- GaN (wurtzite), Yb content 8.33% of cation sites, unstressed, disorder represented by a single Ga$_{44}$Yb$_4$N$_{48}$ quasirandom cell: DFT (LDA) (remark: not checked against measurements) lattice constant a 3.198 Å, lattice constant c 5.169 Å
- reaction Ni(CH2CHCH2)(Cp)* → Ni(Cp)* + CH2CHCH2* on Al/Ni-terminated NiAl(110) precovered with 2.1 CH2CHCH2 per nm², in-plane cell area 0.94 nm²: harmonic transition-state theory on optB88-vdW//rev-vdW-DF2 (remark: the same calculation in rev-vdW-DF2 missed its lab check on clean surfaces' barriers; DFT didn't follow the whole path; may be too fast, as any rise to the separated fragments isn't counted) log10(k$_1$/s⁻¹), forward step, T = 200 °C 2.9, log10(k$_1$/s⁻¹), forward step, T = 300 °C 4.7, log10(k$_1$/s⁻¹), forward step, T = 400 °C 6.0, log10 of the reactive sticking probability at 300 °C, assuming no blocking by the layer -5.2
- amorphous InGaZnO$_4$ (a-InGaZnO$_4$), In atom (bonded to 5 O and 1 H; to 5 O without the defect; 2.06 Å from the defect) at an O vacancy holding two H (charge +2; as one H on metal and a hydroxyl; the missing O was bonded to 3 In; nearest metals In at 2.0 Å, In at 2.1 Å, In at 2.3 Å, Zn at 3.1 Å and In at 3.2 Å): DFT-r2SCAN (remark: such values missed their lab check, which had only other elements; a learned potential made the glass) QCC C_Q for In-115 -176 MHz, η$_Q$ 0.23
- hcp rhenium: r2SCAN+SOC + Boltzmann transport (remark: the phonons aren't converged; the lattice has imaginary phonons at 295 K in one or more functionals) ρ$_{ph}$ along the a axis at 673 K 42.1 micro-ohm cm, ρ$_c$(673 K), phonon-limited 33.8 micro-ohm cm, phonon-limited electrical resistivity at 673 K, averaged over directions 38.9 micro-ohm cm
- amorphous Al2O3 with 7.2 OH per nm², reaction C10H23OSi* + H* → C10H24OSi at a full inhibitor layer of (dimethylamino)dimethyl(octyl)silane (bound by SiMe2(nOct)(NMe2) + H* → SiC10H23* + C2H7N; 2.7 per nm²), 1.11 nm² cell: transition-state theory on optB88-vdW//r2SCAN+rVV10 (remark: r2SCAN+rVV10 missed its lab check on layers' densities and losses; crowded by its periodic images; one patch of a glass that a learned potential made; the slab has a lower form) activation energy of the forward reaction from the local Arrhenius slope at 250 °C 0.24 eV, decadic logarithm of the rate constant for the forward step in s⁻¹ at 250 °C 10.6, log10 of the backward rate constant (s⁻¹) at 250 °C 12.0
- BI$_3$ on Cu(111): optB88-vdW//rev-vdW-DF2 (remark: the same calculation in rev-vdW-DF2 missed its lab check; some starts fell apart, so it may be short-lived) surface binding energy of the adsorbate, E$_b$ (negative if bound) -1.84 eV, ΔE$_f$ (vs. HI(g), BH$_3$(g), H$_2$(g)) -3.53 eV
- the gas-phase reaction MoO2Br2 + cyclo[NHSiH2NHSiH2] → MoO(cyclo[NSiH2NHSiH2])(OH)Br2, second reactant: a molecular model of a silazane ring of two Si; surface modeled: silicon nitride: transition-state theory with Eckart tunneling on PW6B95-D3(BJ)//ωB97X-D3(BJ) (remark: not checked against measurements; a structure keeps a stray imaginary mode) log10 rate constant (cm3 molecule-1 s-1, 100 °C, high-P limit) -28.1, log10 rate constant (cm3 molecule-1 s-1, 200 °C, high-P limit) -25.5, log10 rate constant (cm3 molecule-1 s-1, 300 °C, high-P limit) -23.8, log10 rate constant (cm3 molecule-1 s-1, 400 °C, high-P limit) -22.5
- an adatom of Sb on free-standing monolayer 1T-SnSe2: r2SCAN+rVV10 (remark: a shallow level, mostly set by the cell's size; depends on the cell's size; such values missed their lab check) (+1/0) level relative to the valence band maximum 0.76 eV, (+1/0) level's depth below the conduction band minimum 0.34 eV, CTL (+1/0) w.r.t. vacuum -5.57 eV
- gas-phase ion-pair formation e⁻ + AsH2(NEt2) → AsH(NEt2)⁺ + H⁻ + e⁻: CCSD(T)//ωB97X-D3(BJ) (remark: not checked against measurements) thermodynamic threshold energy at 0 K 8.60 eV
- gas-phase electron-impact dissociative ionization IrOBr$_3$ + e⁻ → Br⁺ + IrOBr$_2$ + 2e⁻: CCSD(T)//ωB97X-D3(BJ) (remark: not checked against measurements; some of this molecule's thresholds have a large triples correction) thermodynamic threshold energy at 0 K 13.44 eV
- Lu$_3$Ir$_2$Ge$_3$ (#63), r2SCAN-relaxed structure, a < b < c: HSE06 + Boltzmann transport with a constant relaxation time (remark: the same calculation in r2SCAN missed its lab check on Hall coefficients for a constant mean free path; the mean Hall coefficient's sign depends on the scattering that is assumed; so anisotropic that a polycrystal's value can lie far from the mean) weak-field ordinary Hall coefficient at 295 K with the magnetic field along the a axis -2.73 ×10⁻¹⁰ m³/C, ordinary Hall coefficient for B ∥ b and ω$_{cτ}$ ≪ 1 at 295 K (R$_H$ < 0 for electrons) 3.62 ×10⁻¹⁰ m³/C, low-field ordinary Hall coefficient R$_H$ at 295 K for B ∥ c 6.98 ×10⁻¹⁰ m³/C, ordinary Hall effect (OHE) coefficient averaged over orientations at 295 K (weak field, negative for electrons) 2.62 ×10⁻¹⁰ m³/C
- amorphous TiO$_2$ surface bearing 4.1 OH groups per nm², reaction O-H* + Ti(NMe2)4 → O-Ti(NMe2)3* + HNMe2 (Ti(NMe2)4 = tetrakis(dimethylamido)titanium), A = 1.46 nm² per cell: HSE06-D3(BJ)//r2SCAN+rVV10 (remark: not checked against measurements; one patch of a glass that a learned potential made) ΔE$_r$ for forming the adsorbed products from the non-interacting reactants -2.61 eV, reaction energy between isolated reactants and isolated products -2.02 eV, energy required to desorb the gaseous product 0.58 eV
- gaseous nPrNH2⁺, doublet, cation of: propylamine: ωB97X-D3(BJ) CH$_3$ group charge (Hirshfeld) 0.12 e, least positive Hirshfeld partial charge among the CH$_2$ groups 0.12 e, Hirshfeld charge of the most positive CH$_2$ group 0.24 e, NH$_2$ group charge (Hirshfeld) 0.52 e, Hirshfeld spin population on the CH$_3$ group 0.04, min. Hirshfeld spin on one CH$_2$ group 0.13
- the gas-phase dissociation Se(OH)(OEt)⁺ → Se(OH) + OEt⁺ (rearranged): ωB97M-V//ωB97X-D3(BJ) (remark: not checked against measurements) ΔE$_{diss}$(0 K) 0.31 eV
- reaction MoI4* + Si* → MoI3* + SiI* on Si-terminated hexagonal MoSi2(10-11): harmonic transition-state theory on r2SCAN+rVV10//rev-vdW-DF2 (remark: the same calculation in rev-vdW-DF2 missed its lab check on barriers; the surface itself rearranges; a lower path, on which other bonds change too, may exist) log₁₀(k$_1$/s⁻¹), forward step, per site with θ = 1 for each adsorbed reactant, T = 200 °C 2.7, log₁₀(k$_1$/s⁻¹), forward step, per site with θ = 1 for each adsorbed reactant, T = 300 °C 4.4, log₁₀(k$_1$/s⁻¹), forward step, per site with θ = 1 for each adsorbed reactant, T = 400 °C 5.7, log10 of the reverse reaction rate per site in s⁻¹ at unit coverages and 300 °C 2.0
- AlN (wurtzite), Ca content 8.33% and Zr content 8.33% of cation sites, film orientation (0001), -1% biaxial strain, Al$_{40}$Ca$_4$Zr$_4$N$_{48}$ simulation cell, one quasi-random structure: DFT-PBEsol (remark: not checked against measurements) static dielectric constant perpendicular to c at fixed strain 9.46, low-frequency dielectric constant for E ∥ c, clamped cell 11.78